Computed values

GLLB-SC run on rhombohedral Li9P2N (#166) finished: me* = 0.44 mₑ
r2SCAN run on orthorhombic ordered In0.5Ga0.5As (#31), keeping the InGaP2 lattice finished: me* = 0.06 mₑ
PBEsol run on cubic YPtSb (#216), -2% biaxial strain parallel to (001) finished: me* = 0.07 mₑ
PBE+D3(BJ) run on monoclinic Se5Te (#5) finished: me* = 0.08 mₑ
WC run on CsAlO2 (Fd-3m) finished: me* = 0.34 mₑ
r2SCAN run on HgBr2, sheet finished: me* = 0.56 mₑ
PBEsol run on trigonal GaBP2 (#156) (remark: doubtful: the gap is so narrow that the bands may be inverted) finished: me* = 0.31 mₑ
LDA run on alpha-NaS finished: me* = 0.35 mₑ
PBE run on Li8SnO6 (P63cm) finished: me* = 0.60 mₑ
PBEsol run on trigonal TiSn2SiO8 (#156), P = 4 GPa finished: me* = 0.79 mₑ
r2SCAN run on orthorhombic InAl5P2As4 (#25) finished: me* = 0.31 mₑ
PBE run on monoclinic ordered Mg0.25Zn0.75Se (#8) finished: me* = 0.11 mₑ
PBE+D3 run on rhombohedral Li2MgSi2O6 (#148), P = 6 GPa finished: me* = 0.50 mₑ
LDA run on alumotantite (AlTaO4), -0.5% biaxial strain parallel to (001) (remark: doubtful) finished: me* = 0.83 mₑ
vdW-DF2 run on tetragonal Ba3TiO5 (#140) (remark: doubtful) finished: me* = 1.52 mₑ
LDA run on orthorhombic ordered SnS0.5Se0.5 (#31), -1.5% biaxial strain parallel to (010) (remark: doubtful: the gap is so narrow that the bands may be inverted) finished: me* = 0.22 mₑ